Mn$_2$Fe$_3$Be (P6$_3$/mmc, No. 194) by r²SCAN -> volume 11.9 Å³ per atom
Zr$_2$Ta$_2$GaB$_6$ (Cmmm, No. 65) by r²SCAN -> volume 11.0 Å³ per atom
V$_2$B (I4/mcm, No. 140) by r²SCAN -> volume 10.4 Å³ per atom
MgNb4N3 (R-3m) by r²SCAN -> volume 12.8 Å³ per atom
Ca3MgHf2Zr2O12 (P42/n) by r²SCAN -> volume 12.6 Å³ per atom
CdTh$_6$Te$_5$ (P4/mmm, No. 123) by r2SCAN+rVV10 -> volume 28.4 Å³ per atom
MgIn$_2$SnN$_4$ (Pmn2$_1$, No. 31) by r²SCAN -> volume 14.8 Å³ per atom
TiTa2C2 (R-3m) by r²SCAN -> volume 12.4 Å³ per atom